Calculated properties

CH3OH* → CH2OH* + H*, Ru(10-15), 1.2 chd nm⁻² precoverage, 1.69 nm² cell, chd: 1,3-cyclohexadiene | harmonic transition-state theory on optB88-vdW//rev-vdW-DF2 (remark: the same calculation in rev-vdW-DF2 missed its lab check on clean surfaces' barriers; any barrier to entering the layer is left out) | log10 of the reactive sticking coefficient at 300 °C, neglecting site blocking by the layer: -1.9